When amorphous-phase Ga$_2$O$_3$ (defect-free, quenched sample 6) is calculated with LAK ΔSCF on r2SCAN geometries (remark: such values missed their lab check; a learned potential made the glass), the change in the mean core-level separation E$_b$(O 1s) − E$_b$(Ga 2p) compared with the β-Ga$_2$O$_3$ crystal is -0.04 eV.